DFT results

Mg3B6C8 (space group C2/c, monoclinic) by DFT (r2SCAN) → ΔE_f -0.17 eV/atom
In3P (space group Cmc21), no spin by r²SCAN+rVV10 → ΔE_f -0.13 eV/atom
SmCr2Si2 (space group I4/mmm, tetragonal) by DFT (PBEsol) → ΔE_f -0.47 eV/atom
NiAgZnBi2 (space group P1, triclinic) by r²SCAN+rVV10 → ΔE_f -0.05 eV/atom
Li5Ba4B30 (space group P4/m) by DFT (r2SCAN) → ΔE_f -0.39 eV/atom
LaGaTe3 (space group P-1) by r²SCAN+rVV10 → ΔE_f -0.98 eV/atom
Sr2Y2CP2 (space group P4mm, tetragonal) by DFT (r2SCAN) → ΔE_f -1.10 eV/atom
Mg3NTe2 (space group Pmm2) by r²SCAN+rVV10 → ΔE_f -0.88 eV/atom